Simulation summary

| Formula | Space group | System | Functional | Electron affinity (EA) [eV] |
|---|---|---|---|---|
| (11-20)-oriented ordered In₀.₂₅Al₀.₇₅P₀.₇₅Sb₀.₂₅ surface | R3m, no. 160 | 8.1-Å-thick slab | DFT-PBEsol | 4.26 |